{"formula": "Al1 Rh2 V1", "sg": "#139", "xc": "r2SCAN meta-GGA", "plasma frequency [eV]": 4.39, "rms Fermi velocity [×10⁵ m/s]": 4.74, "resistivity times mean free path [×10⁻¹⁶ Ω m²]": 13.3, "lowest plasma frequency [eV]": 2.56, "highest plasma frequency [eV]": 6.68, "resistivity times mean free path along best axis [×10⁻¹⁶ Ω m²]": 6.71}